Relaxed structures from a DFT study of a kink in the A step (close-packed, with a square microfacet) on the (111) surface of Ir (Fm-3m); unreconstructed, from the vicinal (9 7 13) surface with kinks 6.8 Å apart and terraces 9.1 Å wide

They can include metastable forms, forms that only their symmetry keeps from distorting, and reference structures, such as a clean host or a free molecule. Many lattices were held, and may come from another functional.

A slab (21 Ir atoms), relaxed in PBEsol:
21
Lattice="2.712 0 0 1.356 8.892 0 0 0 23.7" pbc="T T F"
Ir 1.356 4.054 6.145
Ir 2.712 6.229 6.676
Ir 1.356 8.48 7.233
Ir 1.356 1.859 7.686
Ir 2.712 4.113 8.369
Ir 1.356 6.435 8.981
Ir 2.712 8.701 9.522
Ir 2.712 2.066 10.056
Ir 1.356 4.343 10.669
Ir 2.712 6.616 11.301
Ir 0 0 11.85
Ir 1.356 2.276 12.399
Ir 2.712 4.549 13.031
Ir 1.356 6.826 13.644
Ir 1.356 0.191 14.178
Ir 2.712 2.457 14.719
Ir 1.356 4.779 15.331
Ir 2.712 7.033 16.014
Ir 2.712 0.412 16.467
Ir 1.356 2.663 17.024
Ir 2.712 4.838 17.555

A slab (55 Ir atoms), relaxed in PBEsol:
55
Lattice="7.1754 0 0 1.5376 8.8624 0 0 0 24" pbc="T T F"
Ir 2.017 3.532 6.175
Ir 6.698 4.346 6.379
Ir 4.115 5.124 6.568
Ir 1.528 6 6.774
Ir 6.138 6.822 6.976
Ir 3.592 7.669 7.186
Ir 8.223 8.538 7.402
Ir 4.134 0.502 7.603
Ir 1.566 1.373 7.718
Ir 6.155 2.238 7.961
Ir 3.615 3.068 8.156
Ir 1.013 3.959 8.491
Ir 5.609 4.826 8.714
Ir 3.072 5.702 8.943
Ir 7.676 6.572 9.166
Ir 5.111 7.432 9.372
Ir 2.56 8.289 9.583
Ir 5.642 0.275 9.781
Ir 3.073 1.138 9.983
Ir 0.515 1.989 10.205
Ir 5.122 2.843 10.417
Ir 2.565 3.701 10.645
Ir 7.163 4.565 10.89
Ir 4.596 5.433 11.127
Ir 2.038 6.282 11.35
Ir 6.654 7.144 11.586
Ir 4.095 8.002 11.797
Ir 0 0 12
Ir 4.618 0.861 12.203
Ir 2.059 1.718 12.414
Ir 6.675 2.58 12.65
Ir 4.117 3.43 12.873
Ir 1.55 4.298 13.11
Ir 6.148 5.161 13.355
Ir 3.591 6.02 13.583
Ir 8.198 6.874 13.795
Ir 5.64 7.724 14.017
Ir 3.071 8.587 14.219
Ir 6.153 0.574 14.417
Ir 3.602 1.43 14.628
Ir 1.037 2.29 14.834
Ir 5.641 3.161 15.057
Ir 3.104 4.036 15.286
Ir 7.7 4.904 15.509
Ir 5.098 5.795 15.844
Ir 2.558 6.624 16.039
Ir 7.147 7.489 16.282
Ir 4.579 8.361 16.397
Ir 0.49 0.325 16.598
Ir 5.12 1.194 16.814
Ir 2.575 2.04 17.024
Ir 7.185 2.862 17.226
Ir 4.598 3.738 17.432
Ir 2.015 4.517 17.621
Ir 6.696 5.33 17.825

A slab (16 Ir atoms), relaxed in PBEsol:
16
Lattice="2.712 0 0 1.356 8.892 0 0 0 20.8" pbc="T T F"
Ir 2.034 0.831 6.175
Ir 0.678 3.015 6.683
Ir 2.034 5.274 7.228
Ir 3.39 7.543 7.694
Ir 0.678 0.917 8.405
Ir 2.034 3.23 8.986
Ir 3.39 5.504 9.518
Ir 2.034 7.755 10.085
Ir 2.034 1.137 10.715
Ir 0.678 3.388 11.282
Ir 2.034 5.662 11.814
Ir 3.39 7.975 12.395
Ir 0.678 1.349 13.106
Ir 2.034 3.618 13.572
Ir 3.39 5.877 14.117
Ir 2.034 8.061 14.625

A slab (41 Ir atoms), relaxed in PBEsol:
41
Lattice="7.1754 0 0 1.5376 8.8624 0 0 0 20.9" pbc="T T F"
Ir 4.068 0.672 6.182
Ir 1.578 1.495 6.383
Ir 6.167 2.268 6.568
Ir 3.575 3.152 6.765
Ir 1.009 3.979 6.964
Ir 5.643 4.823 7.176
Ir 3.097 5.69 7.399
Ir 7.718 6.527 7.601
Ir 5.141 7.397 7.751
Ir 2.555 8.256 7.977
Ir 5.663 0.229 8.178
Ir 3.074 1.117 8.501
Ir 0.492 1.983 8.717
Ir 5.13 2.857 8.939
Ir 2.564 3.726 9.153
Ir 7.173 4.59 9.354
Ir 4.617 5.45 9.577
Ir 2.055 6.294 9.789
Ir 6.663 7.158 10.01
Ir 4.097 8.013 10.23
Ir 0 0 10.45
Ir 4.616 0.849 10.67
Ir 2.05 1.704 10.89
Ir 6.658 2.569 11.111
Ir 4.096 3.412 11.323
Ir 1.54 4.273 11.546
Ir 6.149 5.137 11.747
Ir 3.583 6.005 11.961
Ir 8.221 6.88 12.183
Ir 5.639 7.745 12.399
Ir 3.05 8.633 12.722
Ir 6.158 0.607 12.923
Ir 3.572 1.466 13.149
Ir 0.995 2.335 13.299
Ir 5.616 3.173 13.501
Ir 3.07 4.04 13.724
Ir 7.704 4.884 13.936
Ir 5.138 5.711 14.135
Ir 2.546 6.594 14.332
Ir 7.135 7.368 14.517
Ir 4.645 8.19 14.718
